formula, symmetry, functional, result
Zr₆NiTe₂, P6̄2m, r2SCAN, magnetic moment 0.0 μB/atom
CsUO₃Cl, P2₁/m, r2SCAN+rVV10, density 5.64 g/cm³; energy above competing phases -17 meV/atom; cohesive energy 5.73 eV/atom